First-principles data

Compound & Symmetry & Functional & Lowest zone-center optical phonon frequency (negative if imaginary) [cm^-1] \\
\hline
trigonal Pt$_2$Cu$_3$Ti$_5$ & P3m1, trigonal & PET-OMat-S (machine-learned potential) & 26.74 \\